Computed values

Si2CN4 (silicon carbodiimide nitride) [Aea2, no. 41], B incorporated on the Si sublattice (B_Si); r²SCAN; d_min(B–N), q = 0: 1.54 angstrom; Δr(B) from the lattice site, q = 0: 0.23 angstrom; d_min(B–N), q = -1: 1.55 angstrom; Δr(B) from the lattice site, q = -1: 0.06 angstrom